{"formula": "NbPt3 intermetallic", "sg": "No. 139", "case": "+2.4% biaxial strain in the (001) plane", "xc": "CHGNet 0.3.0 (machine-learned potential)", "energy relative to the unstrained structure [meV/atom]": 4.688, "mean in-plane stress (negative in compression) [GPa]": 2.209}
{"formula": "Zr4Nb5", "sg": "P-3m1", "xc": "DFT (PBEsol)", "bulk modulus K [GPa]": 131}
{"formula": "ordered In0.4Al0.6As0.8Sb0.2", "sg": "No. 119", "xc": "PET-MAD-S 1.6 (machine-learned potential)", "elastic constant C44 [GPa]": 40.93, "Hill-averaged Poisson ratio": 0.282, "Vickers hardness predicted by an empirical model [GPa]": 4.598, "aggregate compressional wave velocity V_P [km s⁻¹]": 4.661, "speed of sound (shear waves, polycrystal) [km s⁻¹]": 2.567, "elastic-constant Debye temperature T_D [K]": 286.4}
{"formula": "Sc2IrNi2Pt intermetallic", "sg": "No. 15", "xc": "r2SCAN meta-GGA", "lattice parameter along the a axis [Å]": 9.131, "unit-cell parameter b [Å]": 5.018, "cell parameter along the c axis [Å]": 8.435, "mass density [g/cm3]": 10.87, "mean nearest-neighbor separation [Å]": 2.586, "conventional unit cell angle β [°]": 110.0}
{"formula": "VNbZr2O8F2", "sg": "No. 8", "xc": "DFT (PBEsol)", "heat of formation [eV atom⁻¹]": -3.1}
{"formula": "WMo4Si3 (tungsten molybdenum silicide)", "sg": "No. 140", "case": "+2.25% shear strain between [100] and [001]", "xc": "DFT-LDA", "electronic density of states near the Fermi level (within about 0.4 eV) [states/eV per atom]": 0.638, "energy relative to the unstrained structure [meV/atom]": 2.455, "stress in shear [GPa]": 2.514}
{"formula": "KSc2NbO6 (potassium scandium niobium oxide)", "sg": "No. 146", "xc": "DFT (PBEsol)", "calculated direct gap E_g,dir [eV]": 3.498}
{"formula": "InGeTe3", "sg": "No. 162", "case": "+1% biaxial strain in the (0001) plane, other dimensions held", "xc": "HSE06 hybrid DFT", "calculated direct gap E_g,dir [eV]": 1.124}